First-principles data

Within r²SCAN, Mg5Zn2In4 in Pbam is found to have a formation energy from the elements of -0.10 eV/atom. ZrPd8In2 in C2/m was studied in r²SCAN, where its formation energy from the elements equals -0.58 eV/atom. TlPuSn2Cl8 in P-1 was studied in r2SCAN+U, where its formation energy from the elements equals -1.55 eV/atom. Within r²SCAN, Sc2Mo3Si4 in Pnma is found to have a formation energy from the elements of -0.74 eV/atom.